Crystal & Symmetry & Case & Method & Net moment [μB per atom] \\
\hline
FeCo & C2/m, No. 12 & (100) surface plane, 4.2 Å slab & PW91 & 2.35 \\
Cu2Co & - & (001) film, ca. 11 Å thick & BLYP & 0.50 \\